Simulation summary

Task: estimate the LAK on r2SCAN geometries result for an In atom (neighbours O at 2.08, 2.08, 2.09, 2.12 and 2.28 Å; nearest metal Ga at 3.00 Å; 2.53 Å from the defect) at an O vacancy holding two H (charge +1; as two H on metals; the missing O was bonded to 3 In and 1 Zn; nearest metals Zn at 1.7 Å, In at 2.3 Å, In at 2.3 Å, In at 2.5 Å and Zn at 3.0 Å) in amorphous InGaZnO4 (remark: a learned potential made the glass; the structure isn't a minimum in HSE06; this form is never the stable one in HSE06).
Answer: site-projected s spin magnetisation (PAW sphere) -0.001 electrons, α minus β p-electron population in the atom's PAW sphere -0.001 electrons and net spin of d character in the atom's projector augmented-wave sphere 0.001 electrons

Task: estimate the LAK result for orthorhombic CaLiSi2 [Pnma, #62] (r2SCAN structure, axes b < a < c).
Answer: ρ₀λ product along a (constant mean free path approximation) 39.1 ×10⁻¹⁶ Ω m², ρλ along the b axis at constant λ 16.1 ×10⁻¹⁶ Ω m², resistivity–mean free path product for transport along c, constant-λ approximation 48.9 ×10⁻¹⁶ Ω m² and ratio λ/⟨σ⟩ of mean free path to direction-averaged conductivity (constant λ) 27.8 ×10⁻¹⁶ Ω m²

Q: What does PBE0-D3(BJ)//ωB97X-D3(BJ) give for the gas-phase dissociation GaMe(hfac) → Ga(hfac) + CH3 (hfac: hexafluoroacetylacetonato) (remark: not checked against measurements)?
A: The dissociation energy at 0 K is 1.45 eV.

Task: estimate the rev-vdW-DF2 result for a 0°-aligned WS2/WS2 bilayer (bottom layer AbA, top layer BcB) (under a vertical pressure of 1 GPa, sites lettered from the bottom, anions in capitals) (remark: not checked against measurements).
Answer: valence-band maximum (VBM) vs. vacuum above the slab -5.515 eV and conduction band edge with respect to the vacuum level above the slab -4.174 eV

Q: What does DFT-r2SCAN give for substitutional O (O_Al) in the off-centre configuration in tetragonal HfAl3 [I4/mmm, #139] (the 4d Al site, D022 structure) (remark: not checked against measurements)?
A: The ΔE_f relative to the most stable O site (Al-rich limit set by E_f = 0 for a native defect) is 2.99 eV, the ΔE_f relative to the most stable O site (Hf-rich limit set by E_f = 0 for a native defect) is 1.48 eV and the ΔE_f relative to the most stable O site (midpoint chemical potentials) is 1.88 eV.

Q: What does DFT-r2SCAN give for tetragonal P42/nmc Hf0.5Zr0.5O2 with Sn substituting 6.25% of the cations (clamped to the polar phase's (001) plane at 0% biaxial strain, in its own lowest orientation, one quasi-random Hf15Zr15Sn2O64 cell) (remark: not checked against measurements)?
A: The direction-averaged optical permittivity is 4.83.

Task: estimate the PW6B95-D3(BJ)//ωB97X-D3(BJ) result for the reaction of CuCl with SiH2Cl2 to form Cu(SiHCl2) and HCl in the gas phase (remark: not checked against measurements).
Answer: enthalpy change from reactants to products at 298 K 52.7 kJ/mol

Q: What does ωB97M-V//ωB97X-D3(BJ) give for the gas-phase dissociation Nb(NtBu)(NEt2)⁺ (rearranged) → Nb(NtBu) + NEt2⁺ (rearranged) (remark: not checked against measurements)?
A: The 0 K dissociation energy is 3.07 eV.

Q: What does PBE0-D3(BJ)//ωB97X-D3(BJ) give for the gas-phase EI fragmentation InCl(NH2) + e⁻ → [In(NH2)]⁺ + Cl + 2e⁻ (remark: not checked against measurements)?
A: The thermodynamic threshold (T = 0 K) is 10.16 eV.

Task: estimate the DFT-PBEsol result for the band of the rock of CH3 bonded to C (mixed with the rock of CH3 bonded to N; rock of CH2 bonded to C and N; the 2nd highest in wavenumber of 4 such; 3 modes per cell) at the reacting site after the step Hf(NEtMe)4 → Hf(NEtMe)3* + NEtMe* on bare (0001) surface of β-Si3N4 (1.5 nm² cell) (remark: not checked against measurements; the product may have lower forms).
Answer: infrared intensity per cell for polarization perpendicular to the surface 1.9 km/mol

Q: What does ωB97M-V//ωB97X-D3(BJ) give for the gas-phase dissociation Mo(CO)(N2)⁺ → Mo(N2)⁺ + CO (remark: not checked against measurements)?
A: The 0 K dissociation energy is 1.20 eV.

Q: What does PBE0-D3(BJ)//ωB97X-D3(BJ) give for gaseous IrCp(C2H4)(CO) (name: carbonyl(cyclopentadienyl)(ethylene)iridium) (remark: not checked against measurements; the ion is at best metastable)?
A: The vertical detachment energy of the anion is 0.76 eV.

Task: estimate the harmonic transition-state theory on optB88-vdW//rev-vdW-DF2 result for the reaction Al(N(CH3)2)Cl2* → AlCl2* + N(CH3)2* on Al-terminated γ-TiAl(110) (remark: the same calculation in rev-vdW-DF2 missed its lab check on barriers).
Answer: log10 of the forward rate constant in s⁻¹ at 200 °C 3.8, log10 of the forward rate constant in s⁻¹ at 300 °C 5.5, log10 of the forward rate constant in s⁻¹ at 400 °C 6.7, log10 of the reverse rate constant in s⁻¹ at 300 °C, per site at unit coverages 8.4 and log10 of the reactive uptake coefficient per gas-surface collision at T = 300 °C 0.0

Q: What does B2GP-PLYP-D3(BJ)//ωB97X-D3(BJ) give for the gas-phase dissociative ionization e⁻ + SiMe2(OEt)2 → SiMe2(OEt)⁺ + OEt + 2 e⁻ (remark: not checked against measurements; a structure keeps a stray imaginary mode)?
A: The thermodynamic threshold (T = 0 K) is 10.99 eV.

Q: What does transition-state theory on r2SCAN+rVV10 give for butanethiol adsorbed on hydroxylated m-ZrO2(-111) surface (4.5 bridging OH/nm²) (1.33 nm² cell) (remark: not checked against measurements; includes a rearrangement of the surface)?
A: The Arrhenius parameter E_a of molecular desorption at 250 °C is 1.06 eV, the log10(ν_des / s⁻¹) for desorption of the intact molecule at 250 °C is 17.8, the log10(k_des/s⁻¹) for molecular desorption at 150 °C is 5.2, the log10(k_des/s⁻¹) for molecular desorption at 250 °C is 7.6, the log10(k_des/s⁻¹) for molecular desorption at 350 °C is 9.2 and the log10(k_des/s⁻¹) for molecular desorption at 450 °C is 10.4.

Task: estimate the ωB97M-V/C-PCM//B3LYP-D4 result for the oxidation of the Ge–H bond in the SiGe cluster model GeH(SiH3)F–H by H2O2 in aqueous solution (3 further explicit waters, etchant at 1 mol/L, a second alternative to the lowest path found, multistep oxidation) (remark: this method missed its lab check; rough, as a constrained structure stands in for a saddle; a closed shell was kept, though an open one is lower; probably too high, as this functional overestimates saddles with a long O-O bond; ωB97M-V's barriers for Ge and SiGe are far above those from measured etch rates).
Answer: effective activation Gibbs energy at 25 °C (maximum rise above the lowest preceding minimum, reactants included) 181.3 kJ/mol